Simulation summary

1. magnesioferrite (MgFe2O4): r2SCAN+U energy of formation -2.1 eV per atom [measured: formation enthalpy -1438 kJ/mol (298 K)]